DFT results

Q: What does transition-state theory on r²SCAN+rVV10 give for bis(ethylcyclopentadienyl)ruthenium adsorbed on a full inhibitor layer of 3-hexyne (bound by hexyne + H* → C6H11*; 3.1 per nm²), less one molecule per cell, on TiN(111) ending in a complete oxygen layer at the would-be nitrogen sites, with every third O atom bonded to H (1.62 nm² surface unit cell) (remark: not checked against measurements; with estimated vibrations)?
A: The log10 of the molecular desorption rate constant in s⁻¹ at 150 °C is 12.4.

Task: estimate the transition-state theory on optB88-vdW//r²SCAN+rVV10 result for (1,3-cyclohexadiene)(methylcyclopentadienyl)iridium adsorbed on a full inhibitor layer of aniline (bound by aniline → C6H6N* + ½ H2; 5.4 per nm²) on clean Cu(111) surface (1.48 nm² surface unit cell) (remark: not checked against measurements; with estimated vibrations).
Answer: log10 of the molecular desorption rate constant in s⁻¹ at 150 °C 11.8

Task: estimate the transition-state theory on rev-vdW-DF2//r²SCAN+rVV10 result for tricarbonyl(trimethylenemethane)ruthenium adsorbed on a full inhibitor layer of butanethiol (bound by BuSH → C4H9S* + H*; 0.7 per nm²) on dried non-crystalline SiO2 featuring exposed, strained Si sites and free OH groups at an areal density of 1.4 nm⁻² (1.45 nm² surface unit cell) (remark: not checked against measurements; one patch of a glass that a learned potential made; the slab has a lower form; with estimated vibrations).
Answer: log10 of the molecular desorption rate constant in s⁻¹ at 150 °C 12.1

Task: estimate the transition-state theory on optB88-vdW//r²SCAN+rVV10 result for tetrakis(ethylmethylamido)hafnium adsorbed on a full inhibitor layer of butanethiol (bound by BuSH → C4H9S* + ½ H2; 6.1 per nm²), less one molecule per cell, on clean W(110) surface (1.48 nm² surface unit cell) (remark: not checked against measurements; the reference layer relaxed to a lower form; with estimated vibrations).
Answer: log10 of the molecular desorption rate constant in s⁻¹ at 150 °C 10.3 and log10 of the molecular desorption rate constant in s⁻¹ at 250 °C 12.2

Q: What does transition-state theory on optB88-vdW//r²SCAN+rVV10 give for tricarbonyl(trimethylenemethane)ruthenium adsorbed on a full inhibitor layer of (dimethylamino)trimethylsilane (bound by SiMe3(NMe2) + H* → SiC3H9* + C2H7N; 3.1 per nm²) on hydroxylated m-HfO2(-111) (2.3 terminal OH/nm², 2.3 bridging OH/nm²) (1.31 nm² surface unit cell) (remark: not checked against measurements; with estimated vibrations)?
A: The log10 of the molecular desorption rate constant in s⁻¹ at 150 °C is 12.3.